crystal; system; theory; remark; result
Sn in place of one Ti atom 4.2 Å below the Si-terminated C49-TiSi2(021) surface; axes a < c < b; r2SCAN+rVV10 on rescaled rev-vdW-DF2 geometries; "the same calculation in rev-vdW-DF2 missed its lab check on pure metals; the real surface would probably be partly covered by its own adatoms"; substitution energy (Sn taken from solid α-Sn, Ti returned to solid Ti) 6.17 eV
substitutional Sc at the Ni site 4.0 Å below the Ni/Si-terminated NiSi(111) surface; shortest axis b, longest axis c; RPBE on rescaled rev-vdW-DF2 geometries; "the same calculation in rev-vdW-DF2 missed its lab check on pure metals; metastable, as a structure with a displaced host atom lies lower"; substitution energy (Sc taken from solid Sc, Ni returned to ferromagnetic solid Ni) 1.75 eV
Ga in place of one Si atom 2.1 Å below the Sc-terminated ScSi(010) surface; axes c < a < b; RPBE on rescaled rev-vdW-DF2 geometries; "the same calculation in rev-vdW-DF2 missed its lab check on pure metals; run without spin, though it may be magnetic"; "substitution energy (Ga taken from gaseous GaH3 minus 3/2 H2, Si returned to solid Si) -0.85 eV; segregation energy (from the like site 5.4 Å deep, negative if this site is favored) -0.09 eV"
Rh substituting for one Zr atom at a depth of 1.1 Å in Si-terminated ZrSi2(021); lattice constants c < a < b; rev-vdW-DF2; this method missed its lab check on pure metals; "substitution energy (Rh taken from solid Rh, Zr returned to solid Zr) 1.06 eV; segregation energy (from the like site 4.6 Å deep, negative if this site is favored) -1.39 eV"
Si-terminated hexagonal MoSi2(10-11) with Sn in place of one Si atom 2.7 Å below the surface; -; r2SCAN+rVV10 on rescaled rev-vdW-DF2 geometries; the same calculation in rev-vdW-DF2 missed its lab check on pure metals; "substitution energy (Sn taken from solid α-Sn, Si returned to solid Si) 1.94 eV; segregation energy (from the like site 4.5 Å deep, negative if this site is favored) -0.17 eV"
single Ni_Al defect 2.9 Å beneath the Al-terminated NiAl(100) surface; -; BEEF-vdW on rescaled rev-vdW-DF2 geometries; "the same calculation in rev-vdW-DF2 missed its lab check on pure metals; the clean slab may be magnetic"; substitution energy (Ni taken from ferromagnetic solid Ni, Al returned to solid Al) 0.77 eV
substitutional H replacing one Ti atom at a depth of 0.2 Å beneath the TiN(100) surface; H off-centre in the vacancy, vacancy formation energy included; rev-vdW-DF2; this method missed its lab check on pure metals; substitution energy (H taken from gaseous ½ H2, Ti returned to solid Ti) 3.57 eV
Al/Ru-terminated RuAl(110) with one Ru atom 4.2 Å below the surface replaced by Sn; -; r2SCAN+rVV10 on rescaled rev-vdW-DF2 geometries; "the same calculation in rev-vdW-DF2 missed its lab check on pure metals; the slab may have a lower magnetic state"; substitution energy (Sn taken from solid α-Sn, Ru returned to solid Ru) 1.28 eV